Task: estimate the r2SCAN meta-GGA result for rhombohedral Ag$_2$Au$_4$CaGa in R$\bar{3}$m, No. 166.
Answer: states at Fermi level with spin-orbit coupling 0.25 per eV per atom

Task: estimate the r2SCAN meta-GGA result for tetragonal GaPt$_{12}$Y$_3$ in P4/mmm, No. 123.
Answer: states at Fermi level with spin-orbit coupling 0.69 per eV per atom

Task: estimate the r2SCAN+rVV10 result for rhombohedral ScTe$_2$Y in R3m, No. 160.
Answer: states at Fermi level with spin-orbit coupling 0.38 per eV per atom

Task: estimate the r2SCAN meta-GGA result for triclinic Ag$_2$Au$_7$Zn$_2$ in P$\bar{1}$, No. 2.
Answer: states at Fermi level with spin-orbit coupling 0.27 per eV per atom

Task: estimate the r2SCAN+rVV10 result for monoclinic ordered Y$_3$PTe$_{1.5}$Se$_{0.5}$ in C2/m, No. 12.
Answer: states at Fermi level with spin-orbit coupling 0.32 per eV per atom

Task: estimate the r2SCAN meta-GGA result for tetragonal Fe$_2$Ta$_3$V in P4/mmm, No. 123.
Answer: states at Fermi level with spin-orbit coupling 0.55 per eV per atom and cohesive energy with spin-orbit coupling 6.12 eV/atom

Task: estimate the r2SCAN meta-GGA result for hexagonal NSn$_3$Zr$_5$ in P6$_3$/mcm, No. 193.
Answer: states at Fermi level with spin-orbit coupling 0.50 per eV per atom

Task: estimate the r2SCAN meta-GGA result for Ba3Sr2Au2 in C2/m.
Answer: states at Fermi level with spin-orbit coupling 0.75 per eV per atom

Task: estimate the r2SCAN meta-GGA result for orthorhombic Au$_3$Ge$_5$Sr$_2$ in Ibam, No. 72.
Answer: states at Fermi level with spin-orbit coupling 0.32 per eV per atom

Task: estimate the r2SCAN+rVV10 result for monoclinic BaBr$_8$LiPu$_2$ in P2/m, No. 10.
Answer: states at Fermi level with spin-orbit coupling 0.50 per eV per atom

Task: estimate the r2SCAN meta-GGA result for tetragonal AuCu$_5$Ge$_2$ in I4/mmm, No. 139.
Answer: states at Fermi level with spin-orbit coupling 0.31 per eV per atom

Q: What does r2SCAN meta-GGA give for tetragonal ordered Hf$_{2.5}$Zr$_{0.5}$Ru$_2$ in P4/mmm, No. 123?
A: The states at Fermi level with spin-orbit coupling is 0.41 per eV per atom and the cohesive energy with spin-orbit coupling is 6.69 eV/atom.